Simulation summary

[r2SCANh] Cu24NbP7Se16S16 (#8): mean atomic volume = 18.9 Å3/atom
[r2SCAN+U] potassium tetrafluoroferrate(III) (#63), (010)-oriented surface: valence band maximum below the vacuum level = 6.82 eV
[DFT (r2SCAN)] Y5Pb3 (#193): mean atomic volume = 29.4 Å3/atom
[r2SCAN+U] Sr2FeAl3O8 (P21): incompressibility = 77 GPa
[r2SCAN+rVV10] In24RhAs7Se24 (#8): theoretical density = 5.44 g/cc, signed distance to the hull of all other phases (positive above) = 77 meV per atom, crystal binding energy relative to isolated atoms = 3.31 eV/atom
[DFT (r2SCAN)] RbAgS3 (001) surface (#15): surface energy per unit area = 0.14 J/m²
[RPBE] TiNi3Si2 (11-3) surface (#12): RPBE adsorption energy of OH = -0.83 eV, RPBE-calculated chlorine adsorption energy ΔE_Cl* = -1.48 eV, energy of adsorption of Cl minus that of OH using the Hammer–Hansen–Nørskov revised PBE (RPBE) functional = -0.654 eV
[hybrid DFT (HSE06)] BaTa4O6 (#123): computed energy gap = 0.00 eV